First-principles data

ordered TiPdNiIn0.5Al0.5 (P-4m2) by r²SCAN-L → density of states within about 0.4 eV of the Fermi level 0.770 states/eV per atom
MnPd4Al5 (P4/mmm), (101) face, 11.8-Å-thick slab by LDA → magnetic moment 0.2 μB per atom
BaPd2InGe (P4/nmm) by r²SCAN → density of states within about 0.2 eV of the Fermi level 0.595 states/eV per atom
rutile IrO2, beryllium on the iridium site, 1 of 8 replaced by MS2 (remark: doubtful: it includes the strain energy of another functional's geometry) → substitution energy -2.7 eV